DFT results

| Crystal | Symmetry | System | Functional | Remark | Result |
|---|---|---|---|---|---|
| NiBiSe(001) surface | P2₁3 | 6.1 Å film | HSE06 | doubtful: it includes the strain energy of another functional's geometry | surface energy per unit area 0.4 J/m² |
| Ga6PSb5 | Pmm2 | neutral P interstitial, 24-atom cell, from the pure elements | mBEEF | doubtful: it includes the strain energy of another functional's geometry | E_form 2.0 eV |
| CaLaGaS₄ | P2₁/m | - | HSE06 | - | average nearest-neighbor distance around Ga (CN = 4) 2.256 Å |
| Rb₂CaZn₂Se₄ | C2/m | neutral Ca vacancy, 36-atom cell, from the pure elements | r2SCAN | - | E_form 6.7 eV |